DFT results

Q: What does PET-OMat-S (machine-learned potential) give for PtHfSe4 [P2/m] (remark: doubtful: it includes the strain energy of another functional's geometry)?
A: The energy of formation is -0.77 eV per atom.

Task: estimate the MACE-MPA-0 (machine-learned potential) result for MnFe [Pm-3m].
Answer: energy of formation 0.05 eV per atom

Q: What does DFT-LDA give for HfWO4 [Pnc2] (remark: doubtful: it includes the strain energy of another functional's geometry)?
A: The energy of formation is -2.88 eV per atom.

Q: What does GGA-PBE give for MnBa3Sb3 [Cmce]?
A: The energy of formation is -0.80 eV per atom.